DFT (r2SCAN) run on VFePd6 (P4/mmm) finished: shear modulus = 78.0 GPa, Young's modulus = 205 GPa, Poisson ratio = 0.32, density = 10.7 g/cm³, hydrostatic bulk modulus = 187 GPa, universal anisotropy index = 0.98
DFT (r2SCAN) run on Sc2AsO (R-3m) finished: shear modulus = 67.3 GPa, Young's modulus = 170 GPa, Poisson ratio = 0.27, density = 4.87 g/cm³, hydrostatic bulk modulus = 121 GPa, universal anisotropy index = 0.43